| compound | space group | theory | ΔH_f [eV per atom] |
|---|---|---|---|
| RbNiRe2O8 | P-3, no. 147 | PBE+U | -1.98 |
| CdHgPF | P-6m2 | PET-MAD-S 1.6 (machine-learned potential) | -0.78 |